When monoclinic Mg6TeSe5 (No. 12) is calculated with vdW-DF-cx (remark: doubtful), the electron effective mass is 0.28 m_e. When rhombohedral BaCaBiBr (No. 166) is calculated with optB88-vdW (remark: doubtful), the electron effective mass is 0.59 m_e. When a 2D sheet of monoclinic palladium selenite (PdSeO3) (No. 12) (2 monolayers) is calculated with rVV10, the electron effective mass is 1.09 m_e. We ran TASK on orthorhombic In2Al3P3S3 (No. 25) and found that its electron effective mass is 0.49 m_e.